LC-ωPBE gives an N dangling bond bonded to two Ga and one Al, close to the interface of Si3N4 on polar Al0.25Ga0.75N faces (0.8 Å into the Al0.25Ga0.75N from interface 2, the N face, (000-1), of Al0.25Ga0.75N against Si3N4, total charge 0, reaction: N• + H2 → N-H + H) (remark: one path at one site in one model; not checked against measurements) a ΔE(∞), reactants and products each at infinite separation of -0.43 eV.
DFT-HSE06 predicts that a vacancy–Ta defect pair (V_Hf–Ta_Hf) in ordered Hf0.5Zr0.5O2 (Pc, monoclinic) (ordered alloy, lowest-energy configuration for each charge state) (remark: not checked against measurements) has a (3-/1-) charge transition level above the VBM of 1.80 eV, a pressure coefficient of the (-1/-3) charge transition level with respect to the valence band edge of 15 meV/GPa and a ∂(E_CBM − ε(-1/-3))/∂P of -4 meV/GPa.
RPBE + harmonic transition-state theory on rescaled r²SCAN geometries and vibrations gives N migration by the interstitial mechanism in V2AlC (P63/mmc) (in the slowest direction, along [001]) (remark: not checked against measurements; one saddle of the network is mostly a move of host atoms, with an assumed prefactor; most of the impurity would be trapped at vacancies, so a measured diffusivity would be lower) a log10 of the diffusion coefficient in m²/s at 100 °C of -53.6, a log10 of the diffusion coefficient in m²/s at 400 °C of -32.1, a log10 of the diffusion coefficient in m²/s at 800 °C of -22.1, an Arrhenius activation energy Ea of diffusion at 400 °C of 3.57 eV and a base-10 logarithm of the Arrhenius prefactor for diffusion in m²/s at 400 °C of -5.3.
PBEsol on rescaled r²SCAN geometries gives B bound to the C vacancy in hexagonal Ta2AlC (P6_3/mmc, hexagonal) (remark: not checked against measurements; the lowest interstitial has a host atom off its site, which may take a high barrier to reach; in the undisturbed crystal it would dissolve less, bind to vacancies more strongly and perhaps move faster) a log10 of the vacancy concentration per host atom required to trap 50% of the B at 100 °C of -43.3, a log10 of the vacancy concentration per host atom required to trap 50% of the B at 400 °C of -23.9 and a log10 of the vacancy concentration per host atom required to trap 50% of the B at 800 °C of -14.9.
binary-encounter-Bethe (BEB) theory on G0W0 levels//ωB97X-D3(BJ) predicts that gaseous Rh(C2H4)(CO) (name: carbonyl(ethylene)rhodium) (remark: not checked against measurements) has a total ionization cross section at an incident electron energy of 10 eV of 0.759 Å², a total ionization cross section at an incident electron energy of 12 eV of 1.92 Å², a total ionization cross section at an incident electron energy of 15 eV of 3.73 Å², a total ionization cross section at an incident electron energy of 20 eV of 7.04 Å², a total ionization cross section at an incident electron energy of 30 eV of 11.7 Å² and a total ionization cross section at an incident electron energy of 50 eV of 15.4 Å².
LAK on r²SCAN geometries predicts that an O atom (neighbours Zn at 1.91 Å (which has 4 O), Zn at 1.94 Å (4 O), Zn at 2.00 Å (4 O), Zn at 2.01 Å (3 O); 2.55 Å from the defect) at interstitial H (charge -1; as H on metal; nearest metals Zn at 1.7 Å, Zn at 1.8 Å, Zn at 2.2 Å, Zn at 2.7 Å and Zn at 2.7 Å) in amorphous In-Zn oxide (In:Zn = 1:5) (remark: such values missed their lab check; a learned potential made the glass; usually not the lowest form at this charge) has a ¹⁷O quadrupolar coupling constant C_Q of -2.51 MHz and an asymmetry parameter η of the electric field gradient tensor of 0.20.
HSE06 on r²SCAN geometries predicts that an O atom (bonded to 3 In and 1 Zn; 3.85 Å from the defect) at interstitial H (charge -1; as a hydroxyl; nearest metals Zn at 2.5 Å, In at 2.5 Å, Zn at 2.6 Å, In at 2.7 Å and Zn at 2.7 Å) in amorphous oxide of In and Zn in the atomic ratio 1:3 (remark: such values missed their lab check; a learned potential made the glass; it may ionize in a larger cell; metals trap two of the electrons, and in HSE06 such forms are almost never as stable as charge +1) has a ¹⁷O quadrupolar coupling constant C_Q of -1.84 MHz.
B3LYP-D4/C-PCM gives the fourth intermediate in the aqueous cleavage of the Ta-O bond of TaO(OH)2-OTaO(OH)2 (a cluster model of Ta2O5) by HF2⁻ (3 further explicit waters, etchant at 1 mol/L, a path on which the metal first binds the new group; at this point: with the bond whole and a new group other than water on the metal) a Ta-O bond distance (bond to the leaving group) of 2.140 angstrom.
LC-ωPBE-D3(BJ)/SMD//B3LYP-D4 with no outer waters and a literature proton hydration energy predicts that the dissociation of [TeO(C6H4O2)(OH)3]⁻ into [TeO2(C6H4O2)(OH)2]²⁻ and H⁺ in water (ligand, in any protonation state: catecholate) (remark: the same calculation in ωB97M-V/SMD missed its lab check; the method's mean absolute error on like measurements is 4.1 log units) has a pK_a at 25 °C of 14.7.
HSE06 ΔSCF on r²SCAN+rVV10 geometries predicts that an N atom (in C8H17N2Ni; bonded to 2 C and Ni; accepting an H bond from O; one of 2 alike) of the adsorbed product of the step O-H* + Ni(iPr-amd)2 → O-Ni(iPr-amd)* + HiPr-amd (iPr-amd = N,N'-diisopropylacetamidinato) on α-cristobalite SiO2(101) with 4.9 single silanols per nm² (coverage 0.61 per nm²) (remark: not checked against measurements; the product may have lower forms) has a N 1s core-level shift with respect to N bound to 3 H atoms in gaseous NH3 of -1.89 eV.
DFT-r2SCAN predicts that N bound to the Si vacancy in cubic NiSi2 (Fm-3m, cubic) (N with 3 Si and 1 Ni neighbors) has a N vibrational energy ħω (lowest of three modes, frozen host lattice) of 53 meV, a N LVM energy (middle of 3 modes, fixed host) of 81 meV and a vibrational quantum hν of N in a rigid host (stiffest of three modes) of 90 meV.
DFT-r2SCAN predicts that C replacing O (C_O) in o-HfO2 (Pca2_1, orthorhombic) (O site in a shell of 4 Hf, mean radius 2.18 Å, charge states +5 and +4 with net moments of 1 μB and 0 μB respectively) (remark: it has rearranged away from the named sites; one charge is never the lowest (negative U); an unsure charge correction; a lower structure may be missing; such values missed their lab check) has a reorganisation energy λ for q = +5, starting at the q = +4 equilibrium geometry of 1.39 eV, a Huang–Rhys factor in charge state +5, starting from the geometry of charge state +4 of 32, an energy of the effective phonon mode at charge +5, 1D configuration coordinate for the +5/+4 transition of 39 meV, a reorganisation energy λ for q = +4, starting at the q = +5 equilibrium geometry of 1.59 eV, a Huang–Rhys factor in charge state +4, starting from the geometry of charge state +5 of 34 and an energy of the effective phonon mode at charge +4, 1D configuration coordinate for the +5/+4 transition of 43 meV.